First-principles data

compound & symmetry & case & functional & remark & electronic DOS in a window of about ±0.2 eV centered on the Fermi energy [states/eV per atom] \\
\hline
PtCoOSe & R3m & (11-20) surface, 4.6 Å film & GGA-PBEsol & - & 0.999 \\
L11 PtCu(11$\bar{2}$0) slab & R$\bar{3}$m & film thickness 5.5 Å & r²SCAN & doubtful & 0.656 \\
orthorhombic Ba$_3$Al$_2$Si$_2$(010) slab & Immm & film thickness 5.1 Å & vdW-DF-cx & - & 0.570 \\
NbWMo2 & Cmm2 & (010) surface, 6.8 Å film & WC & - & 1.028 \\